According to DFT-r2SCAN, Fe9Nb2Zr (R-3m, No. 166) has a shortest Fe–Fe distance of 2.40 angstrom, a nearest-neighbour bond length d(Nb–Fe) of 2.80 angstrom and a nearest-neighbour bond length d(Zr–Fe) of 2.82 angstrom.

At the DFT-r2SCAN level, MnPt5Zn6 (Cmmm, No. 65) shows a nearest-neighbour bond length d(Pt–Zn) of 2.63 angstrom and a nearest-neighbour bond length d(Mn–Zn) of 2.71 angstrom.

At the r2SCAN+rVV10 level, Au2Sb2Te (Cmc2_1, No. 36) shows a nearest-neighbour bond length d(Au–Sb) of 2.72 angstrom and a nearest-neighbour bond length d(Au–Te) of 2.76 angstrom.

At the DFT-r2SCAN level, InAl2CrSe6 (C2/c) shows a nearest-neighbour bond length d(Al–Se) of 2.36 angstrom, a nearest-neighbour bond length d(Cr–Se) of 2.56 angstrom and a nearest-neighbour bond length d(In–Se) of 2.70 angstrom.

At the DFT-r2SCAN level, MgTiNb (Cmme) shows a nearest-neighbour bond length d(Ti–Nb) of 2.77 angstrom and a shortest Mg–Mg distance of 2.90 angstrom.

At the r2SCAN+U level, La2MgMnO8Sr2 (P4/mmm, No. 123) shows a nearest-neighbour bond length d(Mg–O) of 1.91 angstrom, a nearest-neighbour bond length d(Mn–O) of 1.91 angstrom, a nearest-neighbour bond length d(Sr–O) of 2.38 angstrom and a nearest-neighbour bond length d(La–O) of 2.58 angstrom.

According to r2SCAN+rVV10, C4S6 (P2_1/c, No. 14) has a shortest C–C distance of 1.37 angstrom and a nearest-neighbour bond length d(C–S) of 1.65 angstrom.

At the DFT-r2SCAN level, Mo15Se19 (P6_3/m, No. 176) shows a nearest-neighbour bond length d(Mo–Se) of 2.53 angstrom.